DFT results

Compound & Space group & Case & Method & Remark & Result \\
\hline
methylated amorphous SiO2 with 2.8 × 10¹⁴ Si-CH3/cm² and 1.4 × 10¹⁴ OH/cm² (SiOCH model) & - & reaction O-[C3H9Si]* + SiH2I2 → O-SiH2I* + [C3H9Si]I at a full inhibitor layer of (dimethylamino)trimethylsilane (bound by SiMe3(NMe2) + H* → SiC3H9* + C2H7N; 0.7 per nm²), surface cell area 1.45 nm², p = 10 Pa & transition-state theory on ωB97M-V//r2SCAN+rVV10 & not checked against measurements; one patch of a glass that a learned potential made; the slab may have a lower form; with estimated vibrations & log10 of the site-normalized net reaction rate in s⁻¹ at 250 °C, with competing channels neglected -18.4; log10 of the site-normalized net reaction rate in s⁻¹ at 400 °C, with competing channels neglected -14.5; log10 of the site-normalized net reaction rate in s⁻¹ at 550 °C, with competing channels neglected -12.0 \\
the gas-phase dissociative ionization e⁻ + SiCl3(O2CH) → SiCl3 + O2CH⁺ (rearranged) + 2 e⁻ & - & - & B2GP-PLYP-D3(BJ)//ωB97X-D3(BJ) & not checked against measurements & thermochemical threshold Eth(0 K) 12.50 eV \\
MgO & Fm-3m & B on Mg's site next to F on O's site, in its lowest form at each charge & DD-r2SCAN & not checked against measurements & relaxation volume ΔV_rel of the +2 charge state, Fermi energy at the valence band edge 4.7 Å3; defect relaxation volume in charge state +2 at EF = E_CBM 25.4 Å3; (dE_f/dε_∥)_min over orientations, (001) biaxial strain, tension positive, q = +2, EF = E_VBM -100 meV/%; max. slope of formation energy vs. (001) biaxial tensile strain across orientational variants of the defect, q = +2, EF = VBM -61 meV/%; lowest slope of formation energy vs. tensile strain among defect orientations, uniaxial stress along [110], charge +2, Fermi level at the valence band maximum -69 meV/%; max ∂E_form/∂ε for [110] uniaxial stress, tension positive, maximum taken over orientations, charge state q = +2, εF = VBM -6 meV/% \\
Cu2O(100) with 5.6 bridging OH per nm² (a model of copper's native oxide), carrying the product of O-H* + Ru(PhEt)(Et-chd) → O-Ru(PhEt)(Et-chd·H)* & - & reaction Ru(PhEt)(Et-chd·H)* + H2 → RuH(PhEt)(Et-chd·H)* + H* (with that H on an atom that held the fragment), 1.43 nm² cell & r2SCAN+rVV10 & - & H–O separation at the saddle point for the bond that forms 1.83 Å; Ru–H separation at the saddle point for the bond that forms 2.27 Å; H-H separation in the transition state, bond broken in the reaction 0.78 Å; lower bound on the saddle-point imaginary frequency 338 cm^-1 \\
Al(111) without adsorbates & - & recoil ejection of Al from the surface, recoil atom: outermost Al, Al–Al bonds to surface: 9, direction: outward normal, recoil energy: 4.55 eV, cell area: 0.83 nm², temperature: 0 K, trajectories: 1 & r2SCAN molecular dynamics & - & ΔPE at 9.26 fs 0.25 eV; ΔPE at 19.23 fs 0.71 eV; ΔPE at 28.04 fs 1.13 eV; ΔPE at 39.44 fs 1.70 eV; ΔPE at 52.13 fs 2.30 eV; ΔPE at 64.18 fs 2.82 eV \\
clean (110) facet of Mo & - & reaction [C5H4N]* + Mo(CO)6 → [C5H4N]Mo(CO)5* + CO at a full inhibitor layer of pyridine (bound by pyridine → C5H4N* + ½ H2; 4.6 per nm²), surface cell area 1.54 nm², p = 10 Pa & transition-state theory on r2SCAN+rVV10 & not checked against measurements; with estimated vibrations & kB T² d ln k_des/dT for the gaseous product at 250 °C 0.86 eV; log10 of the frequency factor for desorption of the gaseous product in s⁻¹ at 250 °C 19.0; log10(k_des/s⁻¹) of the gaseous product at 250 °C 10.7 \\
reaction Si(SiH3)2F-SiH3 + HF (Si-Si cleavage, aqueous, Si cluster model) & - & explicit solvation by 3 further H2O, 1 mol dm⁻³ etchant, by an associative mechanism & ωB97M-V/SMD//B3LYP-D4 & this method missed its lab check; the vibrations don't confirm a saddle & relative Gibbs free energy of transition state 2 at 25 °C (Si–Si bond cleavage and H transfer, separated reactants taken as zero) 89.9 kJ/mol \\
gas-phase dissociative ionization e⁻ + Ge(SMe)4 → Ge(SMe)3⁺ + SMe + 2 e⁻ & - & - & r2SCAN-D4//ωB97X-D3(BJ) & not checked against measurements & thermochemical threshold Eth(0 K) 9.19 eV \\
cubic IrAl & Pm-3m & isolated [110] wire in vacuum, 0.98 nm in diameter,, 24 atoms per unit cell, composition Al12Ir12, T = 300 K, transport along the wire axis, projected onto atomic spheres & r²SCAN & - & G_undercoordinated/G_total (ballistic) 90.0 % \\
O-site vacancy near the SiO2 (nitrided)/SiC (4H, polar faces) interface & - & in amorphous SiO2, 5.4 Å from interface 2 (nitrided SiO2 on C-face 4H-SiC(000-1)), site bonded to 2 Si & HSE & one site in one model; a metastable level; a lower state of another sort isn't counted; this method missed its lab check & ε(+1/0) − E_VBM, 4H-SiC 0.46 eV; +1/0 transition level below the CBM of 4H-SiC 2.67 eV; thermodynamic transition level ε(+1/0) relative to the valence band maximum of amorphous SiO2 2.78 eV; thermodynamic transition level (+1/0), energy below the conduction band minimum of amorphous SiO2 4.69 eV \\
hydroxylated monoclinic ZrO2(-111), with 4.5 bridging OH per nm², carrying the product of MoCl5 → MoCl4* + Cl* & - & reaction MoCl4* + H2 → MoHCl3* + HCl, surface cell area 1.33 nm² & r2SCAN+rVV10 & not checked against measurements; an unconfirmed saddle; the precursor's own reaction is doubtful; the reference surface relaxed to a lower form & Ea from the adsorbed state 1.45 eV; energy of the transition state with respect to the separated reactants 1.33 eV \\
Ni single atom + V_Se(top) in free-standing InSe monolayer & - & - & r2SCAN+rVV10 & this method missed its lab check & binding energy at the most stable site, relative to the free atom (positive = bound) 4.98 eV; energy of the transition state for crossing the sheet, with the free atom as zero -2.69 eV; adsorption energy at the most stable site relative to bulk Ni, negative if more stable than the bulk -0.13 eV; transition-state energy of through-layer migration, bulk nickel as reference 2.16 eV \\
amorphous InGaZnO4 (cooled at 270 K/ps) & - & O atom (bonded to 2 Ga and 1 Zn; to 2 Ga and 2 Zn without the defect; 3.37 Å from the defect) at an O vacancy (charge +2; the missing O was bonded to 1 In, 1 Ga and 1 Zn; nearest metals Ga at 1.7 Å, Zn at 2.4 Å, In at 2.9 Å, Zn at 3.1 Å and In at 3.6 Å) & LAK on r2SCAN geometries & such values missed their lab check; a learned potential made the glass; the structure isn't a minimum in HSE06 & C_Q(¹⁷O) 5.65 MHz \\
NiSi2 & Fm-3m & Ru on Ni's site & r²SCAN & not checked against measurements & trace of the relaxation volume tensor 3.4 Å3; dE_f/dε for biaxial strain in the (001) plane, tension positive -21 meV/%; ∂E_form/∂ε for [100] uniaxial loading with free lateral relaxation, tensile strain positive -6 meV/% \\
CH3NCH2CHN(CH3)CH3 on the Ni/Si-terminated (111) surface of NiSi & - & - & r2SCAN+rVV10//rev-vdW-DF2 & the same calculation in rev-vdW-DF2 missed its lab check & formation energy (gas-phase references: CH4, NH3, H2) 3.59 eV \\
orthorhombic Ni5Al3 & Cmmm & r2SCAN-optimized geometry with lattice parameters c < a < b & LAK + Boltzmann transport with a constant mean free path & not checked against measurements & relative resistivity change in a transverse magnetic field (orbital effect, averaged over three axes, B times mean free path of 100 T nm) 1.2 %; relative resistivity change in a transverse magnetic field (orbital effect, averaged over three axes, B times mean free path of 1000 T nm) 29 %; longitudinal orbital MR (three-axis average, field × mean free path = 100 T nm) 0.62 %; longitudinal orbital MR (three-axis average, field × mean free path = 1000 T nm) 16 % \\